First-principles data

the transition state of the gas-phase silylation Co(acac)2 + SiHCl3 → Co(SiCl3)(acac) + Hacac, quartet path; Hacac: acetylacetone (enol), acac: acetylacetonate by ωB97X-D3(BJ) → Co-O distance (breaking bond) 1.96 Å, Co-O Mayer bond order (breaking bond) 0.65, H-Si distance (breaking bond) 1.82 Å, H-Si Mayer bond order (breaking bond) 0.42, Co-Si distance (forming bond) 2.55 Å, Co-Si Mayer bond order (forming bond) 0.48